DFT results

Task: estimate the mBEEF result for Sc2HfB6 [P6/mmm].
Answer: density of electronic states g(E) within roughly 0.2 eV on either side of the Fermi level 0.235 states/eV per atom

Q: What does r²SCAN give for TaNbW6(010) [Imm2] (6.7 Å thin film)?
A: The density of electronic states g(E) within roughly 0.2 eV on either side of the Fermi level is 0.888 states/eV per atom.

Q: What does r²SCAN give for Nb5Pt4Cu(110) [P4/mmm] (3.9 Å thin film) (remark: doubtful)?
A: The density of electronic states g(E) within roughly 0.2 eV on either side of the Fermi level is 1.132 states/eV per atom.

Q: What does GGA-PBEsol give for LiMgPdSn [F-43m]?
A: The density of electronic states g(E) within roughly 0.2 eV on either side of the Fermi level is 0.269 states/eV per atom and the Fermi-surface average of v_F is 9.778 10⁵ m/s.

Q: What does TASK give for HfTaSi(001) [I4/mmm] (14.5 Å thin film)?
A: The density of electronic states g(E) within roughly 0.2 eV on either side of the Fermi level is 0.413 states/eV per atom.

Q: What does HSE give for a (10-11)-oriented film of Fe3SnGe (thickness: approx. 8 Å, indexing: ordered cell, substitution: Co for outermost Fe)?
A: The density of electronic states g(E) within roughly 0.2 eV on either side of the Fermi level is 0.306 states/eV per atom, the spin polarization around the Fermi energy is -1.73 % and the largest single-site spin moment (m_max) is 2.935 μ_B.

Q: What does HSE give for W2Cr(001) [I4/mmm] (13.7 Å thin film)?
A: The density of electronic states g(E) within roughly 0.2 eV on either side of the Fermi level is 0.625 states/eV per atom.

Task: estimate the r2SCAN+rVV10 result for NiPS(100) [Pca21] (10.9 Å thin film).
Answer: density of electronic states g(E) within roughly 0.2 eV on either side of the Fermi level 0.426 states/eV per atom

Q: What does GGA-PBEsol give for CmPd3(111) [Pm-3m] (7.1 Å thin film) (remark: not the ground state)?
A: The density of electronic states g(E) within roughly 0.2 eV on either side of the Fermi level is 0.409 states/eV per atom, the spin polarization around the Fermi energy is 7.93 % and the largest single-site spin moment (m_max) is 6.646 μ_B.

Task: estimate the r²SCAN result for Mg3Au4Zn(110) [P4/mmm] (4.6 Å thin film).
Answer: density of electronic states g(E) within roughly 0.2 eV on either side of the Fermi level 0.381 states/eV per atom

Q: What does HSE give for Nb3W3Mo2(010) [Immm] (9.0 Å thin film)?
A: The density of electronic states g(E) within roughly 0.2 eV on either side of the Fermi level is 0.486 states/eV per atom.

Task: estimate the r²SCAN result for Mg4ZrAg5(101) [P4/mmm] (12.4 Å thin film) (remark: doubtful).
Answer: density of electronic states g(E) within roughly 0.2 eV on either side of the Fermi level 0.444 states/eV per atom

Q: What does optB88-vdW give for LaPdSn(001) [Pnma] (11.9 Å thin film)?
A: The density of electronic states g(E) within roughly 0.2 eV on either side of the Fermi level is 0.606 states/eV per atom.

Task: estimate the GGA-PBEsol result for the (11-20) surface of CoNiCu2 [R-3m] (3.7 Å film).
Answer: density of electronic states g(E) within roughly 0.2 eV on either side of the Fermi level 0.962 states/eV per atom, spin polarization around the Fermi energy -61.39 % and largest single-site spin moment (m_max) 1.887 μ_B

Task: estimate the GGA-PBEsol result for the (010) surface of MgSc5N6 [C2/m] (4.7 Å film).
Answer: density of electronic states g(E) within roughly 0.2 eV on either side of the Fermi level 0.514 states/eV per atom

Task: estimate the r2SCAN+SOC result for Pu(010) [Fddd] (12.4 Å thin film).
Answer: density of electronic states g(E) within roughly 0.2 eV on either side of the Fermi level 2.216 states/eV per atom